Simulation summary

Boltzmann equation in r2SCAN, with Ge's mass set to 28.1 gives orthorhombic MgGeN2 (space group Pna21) (temperature: 300, mass of: Ge, mass: 28.1) an off-diagonal share of the phonon thermal conductivity at 300 K from r2SCAN Boltzmann transport with one atomic species assigned a different mass of 0.48 %, a 4-phonon to total scattering rate ratio τ_4ph⁻¹/τ_tot⁻¹ for heat-carrying modes with one element's mass rescaled (phonon BTE, r2SCAN, 300 K) of 2.3 %, a Λ_50 at 300 K (phonon BTE, r2SCAN, mass of one element changed) of 222.2 nm, a BTE-calculated LTC along the a axis at 300 K using r2SCAN with one element assigned a different mass of 76.47 W/m-K, a b-axis lattice thermal conductivity at 300 K (BTE, r2SCAN) with the atomic mass of one element changed of 76.66 W/m-K and a phonon thermal conductivity in the c direction at 300 K from the BTE with r2SCAN force constants and one element assigned a different mass of 78.48 W/m-K. Boltzmann equation in r2SCAN, with Be's mass set to 65.4 gives Cu2BeGeTe4 (space group I-4, no. 82) (temperature: 300, mass of: Be, mass: 65.4) an off-diagonal share of the phonon thermal conductivity at 300 K from r2SCAN Boltzmann transport with one atomic species assigned a different mass of 0.66 %, a 4-phonon to total scattering rate ratio τ_4ph⁻¹/τ_tot⁻¹ for heat-carrying modes with one element's mass rescaled (phonon BTE, r2SCAN, 300 K) of 12.2 %, a Λ_50 at 300 K (phonon BTE, r2SCAN, mass of one element changed) of 145.8 nm, a BTE-calculated LTC along the a axis at 300 K using r2SCAN with one element assigned a different mass of 11.43 W/m-K, a b-axis lattice thermal conductivity at 300 K (BTE, r2SCAN) with the atomic mass of one element changed of 11.43 W/m-K and a phonon thermal conductivity in the c direction at 300 K from the BTE with r2SCAN force constants and one element assigned a different mass of 10.71 W/m-K.